Computed values

- MnCoS (P-43m): DFT (PBE) N(E) within ~0.4 eV of EF 0.771 states/eV per atom, spin polarization near EF 35.25 %, highest spin magnetic moment among all atomic sites 3.341 μ_B
- Ta3VC4 (P21/m), +2% biaxial strain in the (001) plane, other dimensions held: LAK N(E) within ~0.4 eV of EF 0.370 states/eV per atom
- Zr4Ni4GeSi3 (Pm): DFT (r2SCAN) N(E) within ~0.4 eV of EF 0.422 states/eV per atom
- TiPtSe2Te2 (P3m1), +0.75% (0001) biaxial strain: DFT-LDA (remark: doubtful: the average over energy may be far from the value at the Fermi level itself, and can even change the other way) N(E) within ~0.4 eV of EF 0.419 states/eV per atom
- HfMoCN (P-6), at 12 GPa: DFT (r2SCAN) N(E) within ~0.4 eV of EF 0.283 states/eV per atom
- dzharkenite (iron diselenide): PBE+D3(BJ) (remark: doubtful) N(E) within ~0.4 eV of EF 0.167 states/eV per atom
- Ni3Ag2Cu7 (P-4m2): DFT (PBEsol) (remark: doubtful) N(E) within ~0.4 eV of EF 0.580 states/eV per atom
- TaMo3S8 (P-6m2), -1% (0001) biaxial strain: r2SCAN+D3(BJ) N(E) within ~0.4 eV of EF 0.164 states/eV per atom, E_strain 3.269 meV per atom, avg. in-plane stress (+ = tension) -2.964 GPa
- V10Ge3Si3 (P-62m): AM05 N(E) within ~0.4 eV of EF 0.836 states/eV per atom
- IrPt7Si8 (Pm), +1.5% (100) biaxial strain: DFT (PBE) N(E) within ~0.4 eV of EF 0.255 states/eV per atom, E_strain 6.537 meV per atom, avg. in-plane stress (+ = tension) 4.464 GPa
- RuNbMo2O10 (P4mm): LAK N(E) within ~0.4 eV of EF 0.280 states/eV per atom
- CaMn2Pb2 (I4/mmm), (100)-layered antiferromagnetic order: DFT (PBE) N(E) within ~0.4 eV of EF 0.654 states/eV per atom, highest spin magnetic moment among all atomic sites 3.632 μ_B, total energy relative to the ferromagnetically initialized calculation -111.7 meV per Mn atom
- Au3Cu5Sn8 (Pm): DFT (PBE) N(E) within ~0.4 eV of EF 0.322 states/eV per atom
- TaGe2Sb (P3m1): rev-vdW-DF2 N(E) within ~0.4 eV of EF 0.556 states/eV per atom
- Co2Ni2Cu4Al7 (P3m1), -3.6% biaxial strain in the (0001) plane, other dimensions held: DFT (PBE) N(E) within ~0.4 eV of EF 0.658 states/eV per atom, spin polarization near EF -45.46 %, highest spin magnetic moment among all atomic sites 1.327 μ_B, avg. in-plane stress (+ = tension) -12.96 GPa
- Zr4Hf3N7 (C2/m), +1% (001) biaxial strain: vdW-DF N(E) within ~0.4 eV of EF 0.300 states/eV per atom
- RuCuAl4 (P21/m), +1.5% uniaxial strain along [001]: DFT (r2SCAN) N(E) within ~0.4 eV of EF 0.387 states/eV per atom
- FeCuIr4Se8 (F-43m): DFT-LDA (remark: not the ground state) N(E) within ~0.4 eV of EF 0.531 states/eV per atom, spin polarization near EF -17.24 %, highest spin magnetic moment among all atomic sites 2.892 μ_B
- Nb3AsP2 (Cm), -1% (010) biaxial strain: LAK (remark: doubtful: the average over energy may be far from the value at the Fermi level itself, and can even change the other way) N(E) within ~0.4 eV of EF 0.226 states/eV per atom
- Cu2NiSe3 (P-6m2): DFT (PBEsol) N(E) within ~0.4 eV of EF 0.683 states/eV per atom, spin polarization near EF -2.54 %, highest spin magnetic moment among all atomic sites 0.071 μ_B
- WMoTa2S8 (P3m1), -0.5% (0001) biaxial strain: DFT (PBE) (remark: doubtful) N(E) within ~0.4 eV of EF 0.314 states/eV per atom
- WTi2SnS8 (C2/m): vdW-DF-cx N(E) within ~0.4 eV of EF 0.386 states/eV per atom
- AuGaPAs (Pm): DFT (PBE) N(E) within ~0.4 eV of EF 0.391 states/eV per atom
- Zr3VN4 (Pm-3m), (001)-plane biaxial strain: +1%, cell clamped out of plane: DFT (PBEsol) N(E) within ~0.4 eV of EF 0.304 states/eV per atom, highest spin magnetic moment among all atomic sites 1.867 μ_B